crystal & case & functional & remark & thermochemical threshold energy at 0 K [eV] \\
\hline
the gas-phase dissociative electron attachment e⁻ + WO2(OH) → WO2⁻ + OH & - & B2GP-PLYP-D3(BJ)//ωB97X-D3(BJ) & not checked against measurements; spin-contaminated & 3.37 \\
gas-phase ion-pair formation e⁻ + TeCl(OiPr) → Te(OiPr)⁺ + Cl⁻ + e⁻ & - & r2SCAN-D4//ωB97X-D3(BJ) & not checked against measurements & 7.11 \\
the gas-phase dissociative ionization e⁻ + SiH3(NHMe) → SiH3 + NHMe⁺ (rearranged) + 2 e⁻ & - & B2GP-PLYP-D3(BJ)//ωB97X-D3(BJ) & not checked against measurements & 10.00 \\
gas-phase ion-pair formation e⁻ + SnCl(OMe) → SnCl⁺ + OCH3⁻ + e⁻ & - & PBE0-D3(BJ)//ωB97X-D3(BJ) & not checked against measurements & 9.09 \\
the gas-phase dissociative electron attachment e⁻ + Zr(O)H2 → Zr(O)H + H⁻ & - & PBE0-D3(BJ)//ωB97X-D3(BJ) & not checked against measurements & 2.25 \\
the gas-phase dissociative electron attachment e⁻ + MoI5 → MoI4 + I⁻ & - & ωB97M-V//ωB97X-D3(BJ) & not checked against measurements & -2.56 \\
dissociative electron ionisation of isolated FeH$_{2}$(CO)$_{2}$ (products: FeH$_{2}$(CO), CO⁺, 2 e⁻) & - & ωB97M-V//ωB97X-D3(BJ) & not checked against measurements; a ground state's spin is unsure & 15.40 \\
the gas-phase dissociative electron attachment e⁻ + SiH3(NsBu2) → SiH3 + NsBu2⁻ & - & PBE0-D3(BJ)//ωB97X-D3(BJ) & not checked against measurements & 2.79 \\
gas-phase ion-pair formation e⁻ + AlCl2(OPh) → AlCl(OPh)⁺ + Cl⁻ + e⁻ & - & PBE0-D3(BJ)//ωB97X-D3(BJ) & not checked against measurements & 8.90 \\
gas-phase dissociative ionization e⁻ + RhCp(PMe3) → Rh(PMe3)⁺ + Cp + 2 e⁻ & - & r2SCAN-D4//ωB97X-D3(BJ) & not checked against measurements; a ground state's spin is unsure & 9.14 \\
the gas-phase dissociative ionization e⁻ + TiCl4(PH3) → TiCl4⁺ + PH3 + 2 e⁻ & - & r2SCAN-D4//ωB97X-D3(BJ) & not checked against measurements & 11.27 \\
gas-phase dissociative ionization e⁻ + Ru(CO)4(NCMe) → Ru(CO)3(NCMe) + CO⁺ + 2 e⁻ & NCMe: acetonitrile & r2SCAN-D4//ωB97X-D3(BJ) & not checked against measurements & 15.13 \\